First-principles data

1. Al₂Ca₄Si₂O₁₁ (R3̄c), (112̄0)-oriented surface: r2SCAN specific surface energy 1.4 J/m^2
2. MgCs₂S₂ (Ibam), (100)-oriented surface: r2SCAN specific surface energy 0.2 J/m^2
3. Sr2AlNbO6 (Fm-3m), (311) surface: r2SCAN+rVV10 specific surface energy 1.6 J/m^2
4. half-Heusler NiTiSb, (110)-oriented surface: r2SCAN+rVV10 specific surface energy 1.4 J/m^2
5. AlGeTe (R3̄m), (0001)-oriented surface: r2SCAN specific surface energy 0.0 J/m^2
6. AlFe₅Mn₂ (R3̄m), (101̄1)-oriented surface: r2SCAN specific surface energy 2.1 J/m^2
7. MgNi2Sn2 (P-3m1), (11-20) surface, no spin: r2SCAN specific surface energy 0.9 J/m^2
8. FeGe (C2/m), (201̄)-oriented surface: r2SCAN specific surface energy 1.2 J/m^2
9. La2RhAu (P21/m), (11-2) surface: r2SCAN specific surface energy 0.8 J/m^2
10. rhombohedral GeSe, (011̄2)-oriented surface: r2SCAN+D4 specific surface energy 0.3 J/m^2
11. Ba2MnZn2Sb2O2 (I4/mmm), (103) surface: r2SCAN specific surface energy 0.6 J/m^2
12. Bi₃Pt₂Sb (P2₁), (100)-oriented surface: r2SCAN specific surface energy 0.6 J/m^2
13. In (Fm-3m), (110) surface: r2SCAN+rVV10 specific surface energy 0.6 J/m^2 [measured: In (I4/mmm): mean surface energy 0.674 J/m² (high temperature, near melting point)]
14. Sb₅Se₅S₂ (C2/m), (001)-oriented surface: r2SCAN+rVV10 specific surface energy 0.2 J/m^2
15. AuTl8 (I4/mmm), (100) surface: r2SCAN specific surface energy 0.3 J/m^2
16. Cu₂CaSiSeS₃ (Cm), (111̄)-oriented surface: r2SCAN specific surface energy 0.5 J/m^2
17. ZnAlAsS (R3m), (11-20) surface: r2SCAN specific surface energy 0.7 J/m^2
18. InPd₅P (P4/mmm), (102)-oriented surface: r2SCAN specific surface energy 1.5 J/m^2
19. ZnPd₂ (Pnma), (012)-oriented surface: r2SCAN specific surface energy 1.6 J/m^2
20. Cu2S3 (Fdd2), (331) surface: r2SCAN+rVV10 (remark: may be polar) specific surface energy 0.4 J/m^2
21. SnAlF₅ (Immm), (031)-oriented surface: r2SCAN+rVV10 specific surface energy 0.3 J/m^2
22. AlPd₅Sb (Pnma), (102)-oriented surface: r2SCAN specific surface energy 1.4 J/m^2
23. Bi2OF4 (C2/c), (100) surface: r2SCAN+rVV10 specific surface energy 0.5 J/m^2
24. NiTb₂Si₃ (P6/mmm), (213̄1)-oriented surface, ISPIN = 1: r2SCAN specific surface energy 1.6 J/m^2
25. Mg3Fe3(PO4)4 (P1), (01-1) surface: r2SCAN specific surface energy 0.6 J/m^2
26. Ruddlesden-Popper ZrBa₂O₄ (I4/mmm), (001)-oriented surface: r2SCAN specific surface energy 0.6 J/m^2
27. MoYN₂ (P1̄), (121̄)-oriented surface: r2SCAN specific surface energy 1.2 J/m^2
28. wolframite-type WMgO₄, (010)-oriented surface: r2SCAN+rVV10 specific surface energy 0.8 J/m^2
29. wurtzite LiBr (P63mc), (20-21) surface: r2SCAN specific surface energy 0.3 J/m^2
30. Hg₄MgS₅ (I4̄m2), (001)-oriented surface: r2SCAN (remark: may be polar) specific surface energy 1.4 J/m^2
31. CdHgMg₂S₄ (I4̄2m), (101)-oriented surface: r2SCAN specific surface energy 0.7 J/m^2
32. Zr6ON2 (P-31m), (11-22) surface: r2SCAN specific surface energy 1.9 J/m^2